LiAuC2(11-20) slab (space group P-6m2), 16.9 Å thick film by r²SCAN -> CBM depth below vacuum 4.80 eV
Li2CaAg2P2(10-11) slab (space group R-3m), 7.3 Å thick film by r²SCAN -> CBM depth below vacuum 2.89 eV
SbPS4(110) slab (space group C2221), 10.9 Å thick film by SCAN (remark: doubtful: the cells may differ in a second way, such as a distortion that only some of them made, so their differences needn't come from the stated change) -> CBM depth below vacuum 4.04 eV
SnSSe (space group F-43m), (110) surface, 9.4 Å film by mTASK -> CBM depth below vacuum 4.43 eV
In2SeS, free-standing 2D crystal by DFT-LDA -> CBM depth below vacuum 4.85 eV
Rb2Cu2HfTe4 (space group C2/m), (110) surface, 11.9 Å film by GGA-PBEsol -> CBM depth below vacuum 3.65 eV
KFeAgF6(100) slab (space group C2), 11.8 Å thick film by HSE -> CBM depth below vacuum 6.41 eV
NaHgSe (space group C2/m), (010) surface, 10.7 Å film by HSE12 -> CBM depth below vacuum 2.64 eV
CoCl3, free-standing 2D crystal by HSE -> CBM depth below vacuum 4.80 eV
AgAt (space group F-43m), (110) surface, 11.7 Å film by r²SCAN (remark: doubtful: the cells may differ in a second way, such as a distortion that only some of them made, so their differences needn't come from the stated change) -> CBM depth below vacuum 4.52 eV
Pb3Sn2Se2Te3(100) slab (space group C2/m), 6.4 Å thick film by SCAN+rVV10 -> CBM depth below vacuum 4.32 eV
Ga4AlN3P2 (space group C2), (100) surface, 11.5 Å film by PBEsol+D3 -> CBM depth below vacuum 4.83 eV
InGaSSe2 (space group R3m), free-standing 2D crystal, thickness 1 layer by r²SCAN+rVV10 (remark: doubtful) -> CBM depth below vacuum 4.05 eV
Na5Cl4Br(110) slab (space group C2/m), 7.6 Å thick film by v2-sregTM -> CBM depth below vacuum 1.99 eV
Sr2ZnO3(001) slab (space group C2/c), 17.7 Å thick film by r²SCAN+D3(BJ)-ATM -> CBM depth below vacuum 1.94 eV
HfTi2SiC4(11-20) slab (space group P3m1), 6.7 Å thick film by HSE -> CBM depth below vacuum 2.78 eV
Ga6SbAs5 (space group P31m), (10-10) surface, 12.1 Å film by HSE06@PBE -> CBM depth below vacuum 3.64 eV
YSiTe3 (space group P-31m), free-standing 2D crystal, thickness 1 layer by r²SCAN+rVV10 -> CBM depth below vacuum 4.67 eV
Zn5SSe2Te2(010) slab (space group Cm), 6.1 Å thick film by HSE -> CBM depth below vacuum 3.27 eV
Mg2SeTe (space group P3m1), (11-20) surface, 13.2 Å film by mTASK -> CBM depth below vacuum 1.17 eV
Mg2CdZnSe4(010) slab (space group Cm), 6.3 Å thick film by r²SCAN -> CBM depth below vacuum 3.39 eV
ZnSeF(100) slab (space group C2), 17.0 Å thick film by DFT-LDA -> CBM depth below vacuum 4.75 eV
Cu2SiO3(110) slab (space group Cmc21), 4.7 Å thick film by GAM -> CBM depth below vacuum 4.45 eV
NiTaO4(110) slab (space group I41md), 7.0 Å thick film by HSE -> CBM depth below vacuum 6.88 eV
Ba2InPbP, slab cut parallel to the (010) plane, film thickness ~10 Å, plane indexed on the ordered lattice, Al replacing the outermost In atoms by GGA-PBEsol -> CBM depth below vacuum 2.93 eV
β-B2O3(010) slab (space group Cmc21), 9.2 Å thick film by GAM -> CBM depth below vacuum 0.99 eV
stetindite (CeSiO4), (110) face, 4.9 Å thick film by GGA-PBEsol -> CBM depth below vacuum 5.79 eV
Ca4BiTe2I(100) slab (space group I4/mmm), 9.5 Å thick film by r²SCAN -> CBM depth below vacuum 2.55 eV
Cs3AuGe4(001) slab (space group Pmmn), 12.2 Å thick film by HSE -> CBM depth below vacuum 2.16 eV
InGa2As3 (space group C2221), (110) surface, 11.0 Å film by GGA-PBEsol -> CBM depth below vacuum 3.88 eV
Na3Ba3As2Bi (space group P-62m), (10-10) surface, 21.2 Å film by HSE -> CBM depth below vacuum 1.54 eV
half-Heusler TiRhSb (space group F-43m), (110) surface, 10.7 Å film by r²SCAN -> CBM depth below vacuum 4.11 eV